Simulation summary

alpha-V₂O₅ (Pmmn) | the RPA on two polymorphs (on r²SCAN's orbitals) | RPA energy relative to the other polymorph -23 meV atom⁻¹